DFT results

| crystal | space group | theory | hole mass (harmonic mean over directions) [m_e] |
|---|---|---|---|
| CaSrO<sub>2</sub> | P-3m1 | MGGAC | 0.919 |